First-principles data

W4S7Se in P3m1, +2.4% biaxial strain in the (0001) plane; HSE06@PBE; computed electronic band gap: 0.94 eV
Mn2CoCuSb2 in P-4m2, #115, +1.5% (100) biaxial strain; DFT-PBEsol; mean atomic volume: 17.0 Å³/atom